Measurements on unstrained CrSi2 (C40, P6222) find a band gap of 0.35 eV (single crystal).
Q: What does HSE06 hybrid DFT give for hexagonal CrSi2 (+3% uniaxial strain along [0001])?
A: The theoretical E_gap is 1.44 eV.